DFT results

PBE0 run on ZnCdIn4O8 (F-43m), neutral In vacancy, 28-atom cell finished: calculated largest spacing between adjacent energy levels near the Fermi level = 0.837 eV, calculated gap between the highest occupied and lowest unoccupied levels = 0.000 eV, total magnetization of the cell = 3 μ_B, maximum local spin moment = 0.510 μ_B
rVV10 run on ScSnGeSbSeS4 (P3m1) finished: electron band mass = 0.64 m_0
GGA-PBEsol run on BaSrHfZrO6 (Pmmm) finished: enthalpy of formation = -3.37 eV per atom
PBE+D3(BJ) run on ordered Cd0.5Zn0.5Br2 (C2/m) finished: lowest Γ-point phonon frequency excluding acoustic modes (imaginary reported as negative) = 52.37 cm-1
GGA-PBE run on ZrTiN (Cmmm), O_N (next to 4 Ti and 2 Zr), site fraction 1/8 finished: density of states within about 0.4 eV of the Fermi energy = 0.564 states/eV per atom
GGA-PBE run on Co2Ag2Al3 (Cm) finished: cell volume per atom = 14.8 Å³ per atom
GGA-PBEsol run on Ba2LaTaO6(010) (C2/m), film thickness 9.1 Å finished: electron affinity (EA) = 2.92 eV
r2SCAN meta-GGA run on GeSc2SeTe3 (Imm2) finished: calculated band-gap energy = 0.35 eV